First-principles data

Formula  Space group  Case  Theory  Linear absorption coefficient at a wavelength of 2000 nm from HSE06 hybrid-functional bands [per μm]  Electronic dielectric constant ε∞ (HSE06, IPA)
SnGeTe2  Cm  wavelength: 2000  HSE06 with independent particles  0  30.94